DFT results

Compound	Symmetry	Method	Result
Pd3SrAs	P4/nmm	DFT (r2SCAN)	Sr-site Vzz -0.50 ×10²¹ V/m²; quadrupole asymmetry parameter for strontium 0.00; unsigned quadrupole coupling constant (QCC) of Sr 3.71 MHz; max. NQR freq. (Sr) 0.618 MHz; As-site Vzz -0.30 ×10²¹ V/m²; quadrupole asymmetry parameter for arsenic 0.00
Mn3CP	Cmcm	DFT (r2SCAN)	interband ε2 averaged over 800–2500 nm 36
C13H6O4S5	Cm	r2SCAN+rVV10	formation energy from the elements -0.09 eV/atom
perovskite SnMnO3	Pnma	r2SCAN+U	avg. Bader charge (Mn) 1.53 e; avg. Bader charge (Sn) 2.58 e; avg. Bader charge (O) -1.37 e
PtRhHf2	Pmc2_1	DFT (r2SCAN)	number of electrons in occupied 5d states per Hf atom 2.9; Hf 5d-band center vs. EF (occupied states) -2.89 eV; number of electrons in occupied 4d states per Rh atom 8.3; Rh 4d-band center vs. EF (occupied states) -3.05 eV; number of electrons in occupied 5d states per Pt atom 8.8; Pt 5d-band center vs. EF (occupied states) -4.31 eV
BaMo2P3O12	R-3c	r2SCAN+U	D(EF) 0.16 per eV per atom
HfCrSi	P4/nmm	DFT (r2SCAN)	DOS at EF with SOC 0.41 per eV per atom; E_coh with spin-orbit coupling 5.33 eV/atom
LaBaCl4	C2/c	r2SCAN+rVV10	formation energy from the elements -2.78 eV/atom
CuAgBr4	C2/c	r2SCAN+rVV10	electron effective mass m* (in-plane) 0.85 m_0; electron density-of-states effective mass 3.8 m_0; Nc at 300 K 1.8e+20 per cm³; gap to the next-higher conduction band in the same spin channel 0.00 eV; hole mass 1.0 m_0; in-plane hole mass 1.0 m_0
SnSrSe2	R-3m	r2SCAN+rVV10 shifted to the HSE06 gap	RI at 589 nm (polarization ⊥ c) 3.39; refractive index for 589 nm light polarised parallel to the c-axis 3.26
Al4CdO7	C2/c	r2SCAN shifted to the HSE06 gap	long-wavelength refractive index 1.65; electronic part of the relative permittivity (εel) 2.72; refractive index at 589 nm 1.67; Δn (long-wavelength limit) 0.025; Δn(589 nm) 0.027; Abbe coefficient 56
AgHoS2	P4_32_12	DFT (r2SCAN)	hole effective mass in the ab plane 0.89 m_0; hole effective mass along c 6.0 m_0